DFT results

[r²SCAN] CuSnBaSe₃ (space group P2₁/m, #11): atomic volume = 27.2 Å^3/atom